Simulation summary

According to r2SCAN+rVV10, BaPtBi [P6₃/mmc] (remark: the magnetic order is undecided) has a total magnetic moment per atom of 0.1 Bohr magnetons per atom.
According to r²SCAN, CdSn2Se3 [P-3m1] has a total magnetic moment per atom of 0.0 Bohr magnetons per atom.